DFT results

Compound & Space group & Theory & Result \\
\hline
orthorhombic CuHfMnSe4 & Imma & r2SCAN + SOC & magnetic anisotropy constant 0.15 MJ/m³; magnetic anisotropy energy 0.14 meV per magnetic atom; magnetic anisotropy field 1.2 T; magnetic hardness parameter 1.44 \\
V3Pd2 & I4/mmm & r2SCAN + SOC & magnetic anisotropy constant 0.22 MJ/m³; magnetic anisotropy energy 0.048 meV per magnetic atom \\
LaYCo2 & Amm2 & r2SCAN + SOC & magnetic anisotropy constant 0.091 MJ/m³; magnetic anisotropy energy 0.026 meV per magnetic atom \\
hexagonal Al3FePd2Ti3 & P-62m & r2SCAN + SOC & magnetic anisotropy constant -0.16 MJ/m³ \\
monoclinic CoRuS4 & P21/c & r2SCAN + SOC & magnetic anisotropy constant 0.28 MJ/m³; magnetic anisotropy energy 0.16 meV per magnetic atom \\
monoclinic GeNi6Pt2 & C2/m & r2SCAN + SOC & magnetic anisotropy constant 2.36 MJ/m³; magnetic anisotropy energy 0.26 meV per magnetic atom; magnetic anisotropy field 14 T \\
tetragonal Al4Co3Pt & P4/mmm & r2SCAN + SOC & magnetic anisotropy constant 0.11 MJ/m³; magnetic anisotropy energy 0.021 meV per magnetic atom \\
orthorhombic CoCrV6 & Cmmm & r2SCAN + SOC & magnetic anisotropy constant 0.0049 MJ/m³; magnetic anisotropy energy 0.0030 meV per magnetic atom \\
trigonal Br6MgMn & P-31m & r2SCAN + SOC & magnetic anisotropy constant 0.13 MJ/m³; magnetic anisotropy energy 0.19 meV per magnetic atom \\
tetragonal Fe5Se4 & I4/m & r2SCAN + SOC & magnetic anisotropy constant 0.48 MJ/m³; magnetic anisotropy energy 0.092 meV per magnetic atom \\
orthorhombic GeMnV & Pnma & r2SCAN + SOC & magnetic anisotropy constant 0.35 MJ/m³; magnetic anisotropy energy 0.047 meV per magnetic atom; magnetic anisotropy field 1.6 T; magnetic hardness parameter 1.21; bound on the energy product 60 kJ/m³ \\
rhombohedral CrF6Zn & R-3 & r2SCAN + SOC & magnetic anisotropy constant -0.61 MJ/m³; magnetic anisotropy energy -0.36 meV per magnetic atom \\
tetragonal Co3Y5 & I4/mcm & r2SCAN + SOC & magnetic anisotropy constant -0.069 MJ/m³; magnetic anisotropy energy -0.027 meV per magnetic atom \\
orthorhombic B4MnNbTa & Imm2 & r2SCAN + SOC & magnetic anisotropy constant 0.024 MJ/m³; magnetic anisotropy energy 0.010 meV per magnetic atom \\
tetragonal CoMoZn & I4mm & r2SCAN + SOC & magnetic anisotropy constant 0.065 MJ/m³; magnetic anisotropy energy 0.016 meV per magnetic atom \\
monoclinic Li3O4Rh & C2/m & r2SCAN + SOC & magnetic anisotropy constant 0.091 MJ/m³; magnetic anisotropy energy 0.040 meV per magnetic atom \\